Simulation summary

r²SCAN gives NbHfO4 in No. 119 a V/N of 13.6 Å³ per atom.
r²SCAN predicts that LaCaS2F in No. 129 has a V/N of 22.9 Å³ per atom.